Simulation summary

According to DFT-PBEsol, Ba2CaFeO4 [Pmmm, #47] (at the lattice parameters of Sr2CaFeO4) has an avg. NN distance r_NN of 2.126 Å and an average nearest-neighbor distance at the 8-coordinate Ba site of 2.696 Å.